Simulation summary

When the gas-phase dissociative electron attachment e⁻ + ScCl3(NHMe2) → ScCl3⁻ + HNMe2 is calculated with CCSD(T)//ωB97X-D3(BJ) (remark: not checked against measurements), the Eth (thermochemical, 0 K) is 0.21 eV.